DFT results

We ran ωB97X-D3(BJ) on gaseous WH2F3 (name: trifluorodihydridotungsten) and found that its net Hirshfeld charge on the W atom is 0.72 e, its Hirshfeld charge on each H atom is -0.06 e, its least positive Hirshfeld partial charge among the fluorine atoms is -0.23 e, its maximum Hirshfeld atomic charge q_max(F) is -0.15 e, its Hirshfeld Nα − Nβ for the W atom is 0.83 and its Hirshfeld Nα − Nβ for each H atom is 0.00.
We ran ωB97X-D3(BJ) on gaseous W(iPr)F5⁺ (doublet, in loosely held pieces, cation of: pentafluoro(isopropyl)tungsten) (remark: DFT may falsely share the charge between the ion's pieces) and found that its net Hirshfeld charge on the W atom is 1.04 e, its least positive Hirshfeld partial charge among the fluorine atoms is -0.13 e, its maximum Hirshfeld atomic charge q_max(F) is -0.06 e, its Hirshfeld Nα − Nβ for the W atom is 0.78, its lowest Hirshfeld spin population among the fluorine atoms is 0.02 and its maximum Hirshfeld spin population ρs(F) is 0.07.